{"formula": "CoCuAl2 (1 1 0)", "sg": "Cmme", "case": "8.5 Å slab", "xc": "DFT-PBE", "mean NN distance [Å]": 2.452, "extent of the slab's atomic coordinates along the surface normal [Å]": 6.706, "shortest nearest-neighbor distance [Å]": 2.392}
{"formula": "Ti3Nb2C2N3", "sg": "Imm2", "xc": "PET-OMat-S (machine-learned potential)", "formation energy [eV atom⁻¹]": -1.17}
{"formula": "Cd3HgTe3S", "sg": "Cm", "xc": "SevenNet-l3i5 (machine-learned potential)", "bulk modulus B0 [GPa]": 36}
{"formula": "CrNbO4", "sg": "I-4m2", "case": "(100) surface, 5.8 Å film", "xc": "DFT (r2SCAN)", "density of electronic states g(E) within roughly 0.2 eV on either side of the Fermi level [states/eV per atom]": 0.088, "spin polarization around the Fermi energy [%]": -9.00, "largest on-site spin moment [μB]": 2.813}
{"formula": "Ga2Al5", "sg": "R-3m", "xc": "DFT-PBE", "unit-cell parameter a [Å]": 2.873, "cell parameter along the c axis [Å]": 50.02}
{"formula": "SiC", "sg": "C2", "case": "neutral Si-on-C antisite (site 3 of 3), 30-atom cell", "xc": "DFT-PBEsol", "average outward movement of the atoms coordinating the defect site [Å]": 0.399, "largest host-atom relaxation distance [Å]": 0.405}
{"formula": "bismuth selenide iodide (BiSeI)", "sg": "Pnma", "case": "(0 1 0) facet, 4.2 Å slab", "observed": "BiSeI (Pnma): ionisation energy = 6.3 eV (approximate, BiOI contamination on sample surface)", "xc": "HSE06@PBE", "valence band maximum below the vacuum level [eV]": 6.64}
{"formula": "In5P4Sb", "sg": "R3m", "xc": "PET-OMat-S+D3(BJ) (machine-learned potential)", "remark": "without LO-TO splitting", "highest Γ-point phonon frequency [cm^-1]": 322}
{"formula": "MgZn2O3", "sg": "I-4m2", "case": "Fe replacing Zn (Fe_Zn), biaxial ε∥ = -2.4% on (001), doping level 1/18", "xc": "DFT (r2SCAN)", "remark": "doubtful: the moment doesn't fit the electron count, so bands are partly filled on this k-mesh", "total spin moment per cell [μB]": 4.198, "largest on-site spin moment [μB]": 3.305}
{"formula": "PtPdGeSi (0 1 0)", "sg": "Pmc2_1", "case": "6.2 Å slab", "xc": "DFT-PBE", "γ_surf [J m⁻²]": 1.61}
{"formula": "CsLi2AuS2", "sg": "C2/m", "xc": "PET-OMat-S (machine-learned potential)", "bulk modulus B0 [GPa]": 10}
{"formula": "germanium(IV) selenide (GeSe2)", "sg": "I-42d", "case": "neutral Ge antisite on the Se site (Ge_Se), 24-site supercell", "xc": "DFT-PBE", "average outward movement of the atoms coordinating the defect site [Å]": -0.226, "largest host-atom relaxation distance [Å]": 0.703}